Simulation summary

trigonal TlCaUCl6 (P-31c) by r2SCAN+U -> electron mass m* in the basal (ab) plane 3.2 m_0, electron effective mass along the c axis 5.6 m_0
hexagonal LaMgSn (P63/mmc) by r2SCAN -> modulus of the magnesium nuclear quadrupole coupling e²Qq/h 9.13 MHz, position of the highest-frequency peak in the magnesium NQR spectrum 2.74 MHz, Vzz(Sn) 3.54 ×10²¹ V/m², EFG asymmetry parameter η at the Sn site 0.00
tetragonal Ba2BiTcO6 (I4/m) by HSE06 -> calculated band gap Eg 1.20 eV
monoclinic Fe2Pd5 (C2/c) by r2SCAN -> closest Fe–Pd contact distance 2.59 Å
rhombohedral CuMnIn4S8 (R3m) by r2SCAN -> closest Cu–S contact distance 2.34 Å, closest In–S contact distance 2.47 Å, closest Mn–S contact distance 2.50 Å
Mg4PtCu2 (R-3m) by r2SCAN -> calculated Eg^SOC 0.00 eV
PdCr(NH3)4O4 (I41/amd) by r2SCAN+rVV10 -> Pd 4d PDOS per atom integrated over occupied states 8.7, centroid of the occupied Pd 4d PDOS (E_VBM = 0) -1.00 eV, Cr 3d PDOS per atom integrated over occupied states 3.9, centroid of the occupied Cr 3d PDOS (E_VBM = 0) -3.85 eV, O 2p PDOS per atom integrated over occupied states 4.7, centroid of the occupied O 2p PDOS (E_VBM = 0) -2.35 eV
orthorhombic PuRuGaH2 (Cmcm), Mössbauer hyperfine parameters of 99Ru by r2SCAN -> δ(Ru) relative to metallic Ru -0.38 mm/s, electric quadrupole interaction parameter eQV_zz for ruthenium 0.60 mm/s, Vzz(Ru) 7.75 ×10²¹ V/m², EFG asymmetry parameter η at the Ru site 0.85